Simulation summary

Q: What does r²SCAN give for Sc2Mg2Hf (R-3m) (remark: the magnetic order is undecided)?
A: The net moment is 0.20 μB per atom.

Task: estimate the r²SCAN result for Ti3WC4 (R-3m).
Answer: net moment 0.00 μB per atom

Task: estimate the r²SCAN result for TlO(OH) (Pnma).
Answer: net moment 0.00 μB per atom

Task: estimate the r2SCAN+D4 result for Bi4SiTe7 (P-3m1).
Answer: net moment 0.00 μB per atom

Task: estimate the r2SCAN+rVV10 result for CuTa3O8 (C2/m).
Answer: net moment 0.00 μB per atom

Q: What does r²SCAN give for ScPt2Al (Fm-3m)?
A: The net moment is 0.00 μB per atom.

Task: estimate the r²SCAN result for Ba4BiAu7F32 (P1).
Answer: net moment 0.00 μB per atom

Task: estimate the r²SCAN result for Zr23S32 (P1).
Answer: net moment 0.00 μB per atom

Task: estimate the r2SCAN+rVV10 result for cesium pentafluorotellurate(IV) (CsTeF5) (Pnma).
Answer: net moment 0.00 μB per atom

Q: What does r2SCAN+U give for Fe3Te3O9(TeO3) (P21/c)?
A: The net moment is 0.00 μB per atom.

Q: What does LDA give for Sc8ZrN6 (R-3)?
A: The net moment is 0.00 μB per atom.

Task: estimate the LDA result for Ca2Zn12Al5 (R-3m).
Answer: net moment 0.00 μB per atom

Q: What does r²SCAN give for Ca4SiN4 (P21/c)?
A: The net moment is 0.00 μB per atom.

Task: estimate the r²SCAN result for Ta5Ga2Si (I4/mcm).
Answer: net moment 0.00 μB per atom

Task: estimate the r2SCAN+rVV10 result for Cu3Sn4 (C2/m).
Answer: net moment 0.00 μB per atom

Q: What does r²SCAN give for Ba2Zn2(PO4)2(SeO3) (P21/c)?
A: The net moment is 0.00 μB per atom.